## α-cristobalite SiO2(101) with 2.4 OSiMe3 and 2.4 OH per nm², band of the bend of OH bonded to Si (mixed with the rock of CH3 bonded to Si; 2 modes per cell) at the reacting site before the step O-H* + HfCl4 → O-HfCl3* + HCl, 1.6 nm² cell
PBEsol results
remark: such values missed their lab check in r2SCAN+rVV10; one of several forms of this termination
intensity-weighted mean harmonic frequency: 846 cm⁻¹